Calculated properties

- triclinic As$_2$Cu$_4$FeO$_{10}$ [P$\bar{1}$]: r2SCAN meta-GGA magnetization M 0.12 μ_B/atom
- orthorhombic CoMnO$_4$Ti [Cmcm]: PBE+U magnetization M 0.29 μ_B/atom
- tetragonal Be$_{12}$V [I4/mmm], +0.5% biaxial strain in the (001) plane: DFT-LDA magnetization M 0.00 μ_B/atom
- tetragonal AgAs$_2$CaCo [I$\bar{4}$m2]: AM05 magnetization M 0.00 μ_B/atom
- Ta7Fe6 [R-3m]: GGA-PBEsol magnetization M 0.49 μ_B/atom
- orthorhombic Mn$_3$NiO$_8$Si$_2$ [Imma]: PBE+U magnetization M 0.21 μ_B/atom
- HfNbCrN3 [P3m1], -1% uniaxial strain along [0001]: GGA-PBE magnetization M 0.37 μ_B/atom
- orthorhombic Fe$_7$Pd [Cmmm], -1% uniaxial strain along [100]: DFT-LDA magnetization M 2.14 μ_B/atom
- tetragonal O$_6$RuSr$_2$Zr [I4/m]: WC magnetization M 0.20 μ_B/atom
- monoclinic ClFeO [P2/c], -0.5% uniaxial strain along [100]: rev-vdW-DF2 magnetization M 0.00 μ_B/atom
- MnFe2Pt3Ni6 [Pmm2], +1.5% shear strain between [001] and [100]: GGA-PBE magnetization M 1.21 μ_B/atom
- stannite-type CoCu$_2$S$_4$Si, at 2.5 GPa: HSE06 hybrid DFT magnetization M 0.00 μ_B/atom